DFT results

Formula  Space group  Case  Functional  Remark  Result
hexagonal lanthanum(III) oxide  -  zinc substituting for lanthanum, net spin 2 μB at charge +1 and 1 μB at charge 0  DD-r2SCAN  the same atoms are lower as another defect; the host itself traps this carrier about as well  transition level ε(0/+1) measured from the VBM 1.18 eV; transition level ε(0/+1) measured down from the CBM 4.85 eV
Y atom inserted into amorphous Si4O5N2  -  mean over cells' lowest sites  r²SCAN  not checked against measurements; a learned potential made the glass  transition level ε(+1/+3) measured from the VBM 0.85 eV
interstitial Co in a-SiN:H with 20 at.% H  -  mean over cells' lowest sites  DD-PBE0 on r2SCAN geometries  not checked against measurements; the glass is a bond-switching model; the guest binds to a flaw of the glass in some cells; this method may prefer other sites  transition level ε(+1/+2) measured from the VBM 2.26 eV
B1 magnesia  -  interstitial aluminum  DD-RSH-CAM + a hydrogenic model with r2SCAN's band mass  a lower state may be missing; the host's gap may be too wide; this method missed its lab check  transition level ε(0/+1) measured from the VBM 8.47 eV; transition level ε(0/+1) measured down from the CBM 0.05 eV
diamond cubic elemental silicon  Fd-3m, cubic  substitutional aluminum atom neighboring a substitutional nitrogen atom, in its lowest form at each charge  DD-r2SCAN  -  transition level ε(-1/0) measured from the VBM 0.93 eV; pressure derivative of the (0/-1) level position above the valence-band maximum 51 meV/GPa; pressure coefficient of the (0/-1) transition level relative to the conduction band, as depth below the CBM -68 meV/GPa
free-standing 2H-MoS2 monolayer with C replacing one S atom and a neighbouring S atom missing from the same plane  -  -  HSE06  such values missed their lab check  transition level ε(-2/-1) measured from the VBM 2.44 eV; transition level ε(-2/-1) measured down from the CBM -0.22 eV; CTL (-1/-2) w.r.t. vacuum -3.94 eV
wurtzite GaN  P63mc  interstitial W, in its lowest form at each charge  r²SCAN  not checked against measurements  transition level ε(+2/+3) measured from the VBM 1.16 eV; pressure derivative of the (+3/+2) level position above the valence-band maximum 9 meV/GPa; pressure coefficient of the (+3/+2) transition level relative to the conduction band, as depth below the CBM 27 meV/GPa
rutile TiO2  P42/mnm  interstitial Mg  DD-RSH-CAM  a lower state may be missing; this method missed its lab check  transition level ε(+1/+2) measured from the VBM 3.52 eV; transition level ε(+1/+2) measured down from the CBM 0.57 eV